formula & space group & case & experiment & functional & remark & result \\
\hline
RuCo$_{4}$Si$_{10}$ & C2/m, monoclinic & Pd$_\text{Co}$ center (site 1 of 2), 1 out of 8 & - & r²SCAN+rVV10 & - & density of states within about 0.4 eV of the Fermi energy 0.335 states/eV per atom \\
Ti$_{4}$C$_{3}$ & C2/m, monoclinic & Pb$_\text{Ti}$ center (site 1 of 2), 25% Pb doping, +3% biaxial strain in the (10$\bar{1}$0) plane & - & AM05 & - & density of states within about 0.4 eV of the Fermi energy 0.556 states/eV per atom \\
LiAu$_{2}$ & P$\bar{3}$m1, trigonal & +1.2% biaxial epitaxial strain on (0001), i.e. {111} referred to the cubic parent cell & - & r²SCAN+SOC & doubtful & density of states within about 0.4 eV of the Fermi energy 0.224 states/eV per atom \\
CuCr$_{2}$Se$_{4}$ & I4$_{1}$/amd, tetragonal & Ti$_\text{Cr}$ center, 1 out of 8 & - & LDA & - & density of states within about 0.4 eV of the Fermi energy 0.376 states/eV per atom; degree of spin polarisation around E$_{F}$ 47.67 %; total spin moment per cell 18.1 μ_B; largest local spin magnetic moment μ$_{spin}$ 2.524 μ_B \\
Si$_{6}$CGe$_{5}$ & P3m1, trigonal & Al$_\text{Si}$ center (site 6 of 6), 1 out of 18 & - & PBEsol & - & density of states within about 0.4 eV of the Fermi energy 0.120 states/eV per atom \\
cubic BaMoO$_{3}$ & - & - & - & LDA & - & density of states within about 0.4 eV of the Fermi energy 0.407 states/eV per atom \\
ZrSeTe & P3m1 & neutral Se interstitial, 27-atom cell & - & PBE+D3(BJ) & - & density of states within about 0.4 eV of the Fermi energy 0.361 states/eV per atom \\
HfZrC$_{2}$ & R$\bar{3}$m, rhombohedral & - & - & PBE & - & density of states within about 0.4 eV of the Fermi energy 0.155 states/eV per atom \\
ZrWS2 & Pmm2 & Se substituting for S (next to 4 W and 2 Zr), 25% Se & - & GFN1-xTB (tight binding) & doubtful: it relaxed to a cell whose proportions differ from the given one's by over 8% & density of states within about 0.4 eV of the Fermi energy 0.929 states/eV per atom \\
pyrite-type platinum diantimonide & - & neutral N$_\text{i}$ center, 24-site supercell & - & PBE & - & density of states within about 0.4 eV of the Fermi energy 0.279 states/eV per atom \\
Fe (iron) & I4/mmm, tetragonal & - & Fe (γ (fcc), Fm-3m): ordered moment 0.7 μB (for Fe, approximate, metastable γ-Fe at low temperature) & PBE & - & density of states within about 0.4 eV of the Fermi energy 1.272 states/eV per atom; largest local spin magnetic moment μ$_{spin}$ 1.586 μ_B \\
ZrMoS$_{4}$ & P$\bar{6}$m2, hexagonal & P$_\text{S}$ center (next to 3 Mo), 1 out of 16 & - & PBE+D3(BJ) & - & density of states within about 0.4 eV of the Fermi energy 0.266 states/eV per atom \\
HfTiN$_{2}$ & P4/mmm, tetragonal & neutral Ti$_\text{Hf}$ center, 32-site supercell & - & PW91 & - & density of states within about 0.4 eV of the Fermi energy 0.417 states/eV per atom \\
WVO$_{4}$ & P2$_{1}$, monoclinic & - & - & LDA & - & density of states within about 0.4 eV of the Fermi energy 0.442 states/eV per atom \\
hexagonal copper monosulfide & - & - & - & PBE+D4 & - & density of states within about 0.4 eV of the Fermi energy 0.306 states/eV per atom \\
WP (tungsten phosphide) & P$\bar{6}$m2, hexagonal & neutral V$_\text{W}$ center, 36-site supercell & - & PBEsol & - & density of states within about 0.4 eV of the Fermi energy 0.390 states/eV per atom \\
Ti$_{2}$TaNbSi$_{8}$ & Cm, monoclinic & neutral Nb$_\text{Ti}$ center, 24-site supercell & - & PBEsol & - & density of states within about 0.4 eV of the Fermi energy 0.415 states/eV per atom \\
Zr2S3Te & P3m1 & under +3% of biaxial strain in the (0001) plane (on the ordered crystal's own axes) & - & optB86b-vdW & doubtful: the average over energy may be far from the value at the Fermi level itself, and can even change the other way & density of states within about 0.4 eV of the Fermi energy 0.512 states/eV per atom \\
Nb2CN & P-3m1 & under +2% of biaxial strain in the (0001) plane & - & LDA & - & density of states within about 0.4 eV of the Fermi energy 0.426 states/eV per atom \\
TaMo$_{5}$ & Cmmm, orthorhombic & Pb$_\text{Mo}$ center (next to 4 Mo and 4 Ta), dopant: Pb, 20% & - & PBE & - & density of states within about 0.4 eV of the Fermi energy 0.887 states/eV per atom \\
Re$_{2}$C & P6$_{3}$/mmc, hexagonal & neutral H$_\text{i}$ center, 24-site supercell & - & PBE & - & density of states within about 0.4 eV of the Fermi energy 0.251 states/eV per atom \\
TaSnSe$_{4}$ & P$\bar{3}$m1, trigonal & - & - & r²SCAN+rVV10 & - & density of states within about 0.4 eV of the Fermi energy 0.307 states/eV per atom \\
Sn4GeSi3 & R3m & In substituting for Sn (site 1 of 4), under +1% of biaxial strain in the (0001) plane, 25% In & - & PBEsol & - & density of states within about 0.4 eV of the Fermi energy 0.258 states/eV per atom \\
NiSi (nickel monosilicide) & Pmmn, orthorhombic & +0.75% biaxial strain in the (001) plane & - & r2SCAN & - & density of states within about 0.4 eV of the Fermi energy 0.268 states/eV per atom \\
Ta3Mo5 & Im-3m & - & - & r²SCAN+rVV10 & - & density of states within about 0.4 eV of the Fermi energy 0.501 states/eV per atom \\
Ti$_{2}$CN & P4/mmm, tetragonal & neutral V$_\text{N}$ center, 32-site supercell & - & r2SCAN & - & density of states within about 0.4 eV of the Fermi energy 0.292 states/eV per atom \\
CoIr & P4/mmm, tetragonal & - & - & r2SCAN & - & density of states within about 0.4 eV of the Fermi energy 1.240 states/eV per atom; degree of spin polarisation around E$_{F}$ -3.17 %; largest local spin magnetic moment μ$_{spin}$ 1.531 μ_B \\
Na$_{2}$Zn$_{2}$AsSb & P4mm, tetragonal & Li$_\text{Zn}$ center, dopant: Li, 25% & - & revPBE & - & density of states within about 0.4 eV of the Fermi energy 0.154 states/eV per atom \\
TaMoSe$_{4}$ & P$\bar{6}$m2, hexagonal & As$_\text{Se}$ center (next to 3 Mo), 1 out of 16 & - & PBEsol & doubtful & density of states within about 0.4 eV of the Fermi energy 0.491 states/eV per atom \\
Mn$_{6}$IrPt & P$\bar{6}$m2, hexagonal & +1% biaxial strain in the (0001) plane & - & r2SCAN & - & density of states within about 0.4 eV of the Fermi energy 0.825 states/eV per atom \\
NiRu2Al3 & P-3m1 & - & - & PBE & - & density of states within about 0.4 eV of the Fermi energy 0.265 states/eV per atom; Drude plasma energy ħω_p averaged over directions 4.904 eV; ab-plane unscreened plasma frequency 5.114 eV; ω$_{p}$ ∥ c 4.455 eV; ρ × λ (directional average) 14.96 10⁻¹⁶ Ω m²; ab-plane ρ × λ 13.88 10⁻¹⁶ Ω m² \\
Ti$_{4}$O$_{5}$ & I4/m, tetragonal & N$_\text{O}$ center (5-fold site), 1 out of 20 & - & PBE & - & density of states within about 0.4 eV of the Fermi energy 0.432 states/eV per atom \\